First-principles data

1. CaCo2Si2 [I4/mmm], reaction: emptying_Ca: the RPA on a reaction (on r2SCAN's orbitals) mean energy to give off all its Ca as a solid by the RPA 0.68 eV per Ca atom